Computed values

HSE06 run on AlN2Sc (No. 123), (110) surface plane, 6.5 Å film finished: theoretical energy gap = 2.25 eV
r2SCAN run on W2As2IBr (Pm) finished: theoretical energy gap = 0.00 eV
PBE0@PBE run on α-quartz O2Si, (0001) surface plane, 7.3 Å film finished: theoretical energy gap = 6.30 eV; vs expt.: bulk O2Si (hexagonal, P3121): band gap 8.9 eV (direct)
PBE run on As4GaIn4P (No. 44), (010) surface plane, 4.2 Å film finished: theoretical energy gap = 0.92 eV
PBEsol run on C3Hf2N2NbTi2 (No. 44) finished: theoretical energy gap = 0.00 eV
HSE06 run on C4Sn3Zr (No. 215) finished: theoretical energy gap = 2.69 eV
HSE03 run on AlAs8Ga4In3 (No. 6) finished: theoretical energy gap = 1.07 eV
PBE+D3(BJ) run on BiSbTe3 (No. 10) (remark: doubtful: the gap is so narrow that the bands may be crossed or inverted) finished: theoretical energy gap = 0.09 eV